Simulation summary

Calculations on Ca5Al2Sn5 [C2/m] with DFT (r2SCAN) yield an orbital-resolved DOS at EF for Ca 3d (eV⁻¹ per Ca atom) of 0.13, an orbital-resolved DOS at EF for Al 3p (eV⁻¹ per Al atom) of 0.10, an orbital-resolved DOS at EF for Sn 5s (eV⁻¹ per Sn atom) of 0.016 and an orbital-resolved DOS at EF for Sn 5p (eV⁻¹ per Sn atom) of 0.19.

Calculations on Sr2Fe3O3Se2 [Pbam] with r2SCAN shifted to the HSE06 gap yield a static refractive index n(0) of 2.33, an optical dielectric constant of 5.43, a refractive index at 589 nm of 2.44, a birefringence Δn at long wavelengths of 0.048, a Δn at 589 nm of 0.065 and an Abbe no. of 15.